Computed values

[LAK on r²SCAN geometries] amorphous In-Zn oxide (In:Zn = 2:1), O atom (bonded to 1 In and 3 Zn; 3.47 Å from the defect) at interstitial H (charge -1; as a hydroxyl; nearest metals Zn at 2.2 Å, In at 2.6 Å, Zn at 2.9 Å, In at 3.1 Å and In at 3.1 Å) (remark: such values missed their lab check; a learned potential made the glass; the structure isn't a minimum in HSE06; it may ionize in a larger cell; metals trap two of the electrons, and in HSE06 such forms are almost never as stable as charge +1; includes a lasting rearrangement of the glass): quadrupole coupling C_Q of ¹⁷O = -1.02 MHz
[ωB97M-V//ωB97X-D3(BJ)] gas-phase dissociation ZnMe(O2CH)⁻ → Zn(O2CH) + CH3⁻ (remark: not checked against measurements): dissociation energy at 0 K = 3.18 eV
[r²SCAN+rVV10] free-standing Hf0.5Zr0.5O2 slab (parent phase: polar orthorhombic Pca21, orientation: (101), cation layers: 8), polar axis along c, alternating Hf/Zr layers, 3 F⁻ added to the positive face and 3 F substituted for O on the negative face per 1×2 cell (74 Å²) (remark: not checked against measurements; includes the effect of the field from its faces' net charge): excess energy per surface area (mean of both faces, relative to the crystal and free HF and H2O at 0 K) = 1.054 J/m², energy relative to the bulk monoclinic (P21/c) phase and free HF and H2O at 0 K = 341.3 meV per cation, energy change from the bare film (per pair of charges put on the faces, taking up HF and giving off H2O, negative if favorable) = -3.531 eV
[harmonic transition-state theory on rev-vdW-DF2] reaction Al(N(CH3)2)(dmap)* → Al(N(CH3)2)* + dmap* on Al-terminated θ-CuAl2(001), dmap: 1-dimethylamino-2-propoxide (remark: this method missed its lab check on barriers): log10 of the forward rate constant in s⁻¹ (200 °C) = -2.0, log10 of the forward rate constant in s⁻¹ (300 °C) = 0.7, log10 of the forward rate constant in s⁻¹ (400 °C) = 2.6, log10 of the backward rate constant in s⁻¹ (300 °C, per site at unit coverages) = 0.7
[rev-vdW-DF2 with spin-orbit coupling] a 4-layer stack of MoS2 in AbA BcB CbC BaB stacking, sites lettered from the bottom, anions in capitals (remark: not checked against measurements): valence band maximum relative to the vacuum above (at Γ) = -5.615 eV, share of the valence band maximum on layer 1 from the bottom = 7 %, share of the valence band maximum on layer 2 from the bottom = 33 %, share of the valence band maximum on layer 3 from the bottom = 44 %, share of the valence band maximum on layer 4 from the bottom = 16 %, conduction band minimum relative to the vacuum above (at 0.53 of the way from Γ to K) = -4.643 eV
[r²SCAN+rVV10] B2H6 on dehydrated amorphous SiO2 with strained, exposed Si and 1.4 free OH/nm², associative (non-dissociative) adsorption at 0.69 nm⁻² (remark: one small patch, and a learned potential made the glass; the surface is metastable, as it has a lower form): net Bader charge on the adsorbate = 0.01 e, vacuum level shift on adsorption = -0.05 eV
[PBEsol on r²SCAN geometries] pair of (001) TiN electrodes separated by amorphous HfO2 and amorphous SiO2 (stack enriched in O by 1.7 atoms/nm²), model's only Hf atom bonded to five O in the amorphous HfO2 in a stack (remark: atoms' shifts narrowly missed their lab check; one small model of the interface; the shift's zero is unsure by a few tenths of an eV; the frozen core made Hf's shifts 21% too large in test molecules): initial-state Hf 4f binding-energy shift (relative to the mean line 3 to 5.5 Å from the metal in the amorphous HfO2) = 0.25 eV
[r²SCAN+rVV10] Sr5Ti4O13 (Ruddlesden-Popper), (001) film at 0% biaxial strain, space group Ccce (remark: not checked against measurements): effective coordination number of Ti = 6, largest displacement of Ti from its ideal site = 0.05 Å, largest displacement of O from its ideal site = 0.11 Å
[DFT (PBEsol)] 180° DW on (010) in o-HfO2 (Pca21), tetragonal mode keeps its sign, polar-layer registry shifted by half a unit cell, lattice strain of 0% in a and +3% in b, normal to the polar direction (remark: not checked against measurements): wall energy = 320 mJ/m², barrier for the whole wall to move one step (with oxygen staying in its cation tetrahedron) = 47.6 mJ/m², change in polarization across the wall (with oxygen staying in its cation tetrahedron) = 100.6 μC/cm²
[HSE06-D3(BJ)//r²SCAN+rVV10] CoCl2 (10-14) surface, reaction Co(hfac)* + Cl* → Co vacancy + CoCl(hfac)(g) at a top Co atom (originally bonded to 5 Cl), surface area of 1.49 nm² per cell (remark: not checked against measurements): desorption energy of the etch product = 2.19 eV
[optB88-vdW//rev-vdW-DF2] Al(CH3)3Br* dissociation into Al(CH3)2Br* and CH3* on Mo(110) (remark: the same calculation in rev-vdW-DF2 missed its lab check; an adsorbate has partly split; a pose with a barely broken bond is lower; the path may rise further; only an estimate, as no saddle converged; a reactant or product has no intact minimum; further bonds break past the saddle): activation barrier from the adsorbed reactant = 0.18 eV
[transition-state theory on optB88-vdW//r²SCAN+rVV10 (no better than guessing on published processes)] pristine p(2×2) Si(100) with tilted dimers versus an amorphous HfO2 surface with a coverage of 6.7 OH per nm², initial uptake of methylsilane with no inhibitor, precursor pressure of 10 Pa (remark: r2SCAN+rVV10 missed its lab check on sticking probabilities; first steps on ideal surfaces, not a film's selectivity; one patch of a glass that a learned potential made; the limits are for a further step that takes 1 s or no time; this approach missed its lab check on selectivity; uptake on bare Si may be too low): lower limit of log10 of the uptake rate on bare Si over that on HfO2 (600 °C) = 1.5, upper limit of log10 of the uptake rate on bare Si over that on HfO2 (600 °C) = 2.6
[RPBE + dilute-defect thermodynamics] NiSi2 (Fm-3m), Si self-interstitial (Si(i)), with one nickel atom dislodged from its original site (remark: not checked against measurements; the real crystal may never be dilute in its defects): effective formation energy at low temperature (stoichiometric crystal) = 3.29 eV
[r²SCAN+rVV10] bare Si0.5Ge0.5(100) in the p(2×2) buckled-dimer reconstruction, Si atom (in H2ISi; bonded to 2 H and I, and to Ge of the surface) of reacted SiH2I2 (split into H2ISi (on Ge and Si) and I (on Si)), adsorbed at an areal density of 0.82/nm² (remark: one random arrangement of the alloy; other products may be lower): bond length Si-H = 1.48 Å, bond length Si-I = 2.56 Å, bond length Si-Ge (to the surface) = 2.38 Å, height above the adsorbate-free surface's top heavy atom = 1.6 Å
[ωB97M(2) with measured sublimation enthalpies and rev-vdW-DF2's formation energy of the solid] reaction 2 RuCl4(g) + 3 SiHCl3(g) + 7 H2(g) → Ru2Si3(s) + 17 HCl(g) (remark: the same calculation in ωB97M-V missed its lab check): reaction enthalpy at 298 K = -1.66 eV
[r²SCAN on HSE06 geometries] diamond cubic Si (Fd-3m), W substitutional (WSi), charge 0, spin 1, about Td symmetry, nucleus: Si with 4 Si at 2.36 Å, 4.53 Å from the atom with the most spin, mean of 12 alike: net spin on the atom (in its Voronoi cell) = 0.002 electrons
[scalar-relativistic Hartree-Fock] Ar–Co pair (neutral atoms, isolated), lowest-lying state found, central collision (b = 0), energy in the centre-of-mass frame (remark: not checked against measurements): distance of closest approach (at 1 eV) = 2.477 Å, distance of closest approach (at 3 eV) = 1.985 Å, distance of closest approach (at 10 eV) = 1.567 Å, distance of closest approach (at 30 eV) = 1.242 Å, distance of closest approach (at 100 eV) = 0.916 Å, distance of closest approach (at 300 eV) = 0.695 Å
[rev-vdW-DF2] β-Si3N4(0001) covered with NH2 (6.0 nm⁻²) and NH (6.0 nm⁻²), band of the antisymmetric N-H stretch of NH2 bonded to Si (one mode per cell) at the reacting site after the step N-H* + MoF6 → N-MoF5* + HF, in-plane cell area of 1.5 nm² (remark: the product may have lower forms): mean length of the stretching bonds = 1.022 Å
[LAK] C on O's site in a stack of monoclinic HfO2(010) between Pt(111) electrodes, 1.3 Å from the electrode's outer plane at interface 1, at a site bonded to 2 Hf + 1 Pt, 9.4×10¹³ per cm² (remark: one site in one model; the defect moves or rebonds away from this site; run without spin; not checked against measurements): formation energy at the electrode's Fermi level (against graphite and O2 molecules) = 3.58 eV
[HSE06 hybrid DFT] an O vacancy in amorphous In-Zn oxide (In:Zn = 1:3), mean over 5 sites with 4 Zn around the O site (remark: a learned potential made the glass; not checked against measurements): lowest single-hop barrier (charge +2, the vacancy moves) = 0.34 eV
[HISS] one added water molecule (whole or as two hydroxyls) in amorphous In-Ga oxide (In:Ga = 1:1), at a site beside a void where it rests at charge 0 as two hydroxyls, with O bonded to Ga at 1.86 Å, In at 2.14 Å, and O bonded to Ga at 2.01 Å, In at 2.41 Å, In at 2.60 Å (remark: a learned potential made the glass; not checked against measurements, and a related check on crystals missed; one site in one model): energy as two hydroxyls less that as the whole molecule = -0.70 eV
[rev-vdW-DF2] HI on the Al/Ni-terminated (110) surface of NiAl at an initial O coverage of 10.7 atoms nm⁻², in-plane cell area 0.94 nm² (remark: this method missed its lab check on clean surfaces; the surface itself rearranges; an adsorbed state may be short-lived; it binds differently on the clean surface): change in adsorption energy from the clean surface (positive if weaker) = -0.01 eV
[HSE06 on r²SCAN+rVV10 geometries] P42/nmc tetragonal HfO2 containing 3.12% lutetium and 3.12% tantalum on the metal sites, cell and ions relaxed to zero stress, single Hf30LuTaO64 SQS cell (remark: not checked against measurements): highest filled level relative to the polar Pca21 phase's (aligned at the anions) = -0.14 eV, lowest empty level relative to the polar Pca21 phase's (aligned at the anions) = 0.13 eV
[r²SCAN-D4/SMD//B3LYP-D4] HF-induced Si–O scission in the SiH2(SiH3)-OH cluster model of silicon under aqueous conditions, with 3 extra explicit water molecules and 1 M etchant, via an associative route (remark: this method missed its lab check): Gibbs energy barrier at 25 °C (largest rise from the reactants or any minimum reached first) = 48.0 kJ/mol, log10 of the Eyring rate per bond in s⁻¹ (25 °C, 1 mol/L of etchant) = 4.4
[B2GP-PLYP-D3(BJ)//ωB97X-D3(BJ)] MoOCl + OH dissociation channel of the isolated MoOCl(OH) molecule (remark: not checked against measurements): bond dissociation energy at 0 K = 4.59 eV
[PBEsol on r²SCAN geometries] NiSi (Pnma), Al on the Si site (AlSi) (remark: not checked against measurements): solution energy (against bulk Al and bulk Si) = 0.04 eV
[r2SCAN meta-GGA] an O vacancy near the interface of HfO2/SiO2 on Si(001), 1.1 Å into the amorphous HfO2 from interface 2, the first interface of SiO2 with HfO2, at a site bonded to 3 Hf (remark: one site in one model; not converged with the cell's size; a lower structure may be missing; the same calculation in HSE06 missed its lab check): transition level above valence band of Si (+2/0) = 0.70 eV
[PBE0-D3(BJ)] gaseous BH2Br: dipole moment = 0.52 D, HOMO energy = -8.20 eV, computed HOMO-LUMO gap = 6.20 eV, zero-point energy = 54.0 kJ/mol, standard entropy at 298 K = 246 J/(mol K), harmonic wavenumber of the strongest infrared band = 2619 cm-1
[vdW-DF2] adsorbed HfCl4 on bare Ni(111), associative (non-dissociative) adsorption at 1.20 nm⁻²: shortest bond from adsorbate Hf to surface Ni = 2.54 Å
[r²SCAN on r²SCAN+rVV10 geometries] gaseous tert-butanol (tBuOH), O atom (bonded to H and C), free molecule: Bader charge of O (ground state) = -1.18 e, Bader charge of O (with the core hole, counting its charge) = -0.70 e
[optB88-vdW on rev-vdW-DF2 geometries] clean cobalt (0001) surface, ordered monolayer of the thiol C11H24S (R-SH → RS* + ½ H2, R = undecyl), packing density 5.44 molecules/nm², 2 per supercell (remark: not checked against measurements; uncertain by about 0.2 μB): change in the ferromagnetic slab's spin moment on coating = -0.5 μB per molecule
[ωB97M-V//ωB97X-D3(BJ)] the gas-phase dissociation Nb(O)Me → NbMe + O (remark: not checked against measurements): bond dissociation energy at 0 K = 7.48 eV